Simulation summary

Q: What does DFT-PBEsol give for FeCoSi4 [R-3m]?
A: The cell length a is 3.766 Å, the unit-cell edge length c is 18.46 Å, the density is 4.988 g cm⁻³, the mean nearest-neighbor separation is 2.306 Å and the closest atom–atom distance is 2.306 Å.

Q: What does revTPSS give for a neutral nickel vacancy in cubic CuNi₂O₄ [No. 227] (pure-element reservoirs, 28-atom supercell) (remark: doubtful: it includes the strain energy of another functional's geometry)?
A: The ΔEf is 2.94 eV.

Task: estimate the DFT-PBEsol result for zinc-site gallium in tetragonal ZnNi₂O₄ [No. 88] (1-in-4 replacement).
Answer: cell length a 5.757 Å, unit-cell edge length c 8.205 Å, average distance from the dopant site to its 4 nearest neighbors 1.878 Å and change in average atomic volume 0.147 %

Q: What does MACE-MPA-0+D3(BJ) (machine-learned potential) give for a (100)-oriented tetragonal BiSi₂NbO₈ surface [No. 119] (film thickness 6.9 Å)?
A: The E_surf is 0.74 J m-2.

Task: estimate the DFT-PBE result for a (0001)-oriented hexagonal lanthanum chloride surface (film thickness 8.8 Å).
Answer: E_surf 0.27 J m-2

Q: What does BLYP give for trigonal InGa₂Al₃P₆ [No. 157]?
A: The calculated largest gap near EF is 1.644 eV and the calculated E_gap (HOMO-LUMO) is 1.644 eV.

Q: What does PET-OMAD-S (machine-learned potential) give for trigonal Ti₂TaW₃ [No. 156]?
A: The c44 is 62.42 GPa, the Poisson's ratio (Voigt–Reuss–Hill average) is 0.366, the polycrystalline P-wave velocity is 4.389 km s⁻¹, the shear sound speed (polycrystalline) is 2.018 km s⁻¹ and the elastic-constant Debye temperature TD is 268.7 K.

Task: estimate the DFT-PBEsol result for monoclinic ordered Mg₀.₄Cd₀.₄Hg₀.₂S₀.₂Se₀.₈ [No. 6].
Answer: heat of formation -0.76 eV atom⁻¹

Q: What does DFT-PBEsol give for a (010)-oriented surface of monoclinic LaYO₃ (lanthanum yttrium oxide) [No. 11] (film thickness 5.6 Å)?
A: The mean nearest-neighbor separation is 2.191 Å, the slab thickness between the outermost nuclei is 4.161 Å and the closest atom–atom distance is 2.128 Å.

Q: What does DFT-PBEsol give for a (0001)-oriented trigonal CoNi₂ surface [No. 164] (film thickness 12.0 Å)?
A: The E_surf is 2.20 J m-2.

Q: What does DFT-r2SCAN give for a (100)-oriented orthorhombic cobalt monophosphide surface (film thickness 10.0 Å)?
A: The density of states within about 0.2 eV of the Fermi energy is 0.455 states/eV per atom.

Task: estimate the DFT-HSE06 result for a sheet of Ge2SSe.
Answer: electron affinity 3.06 eV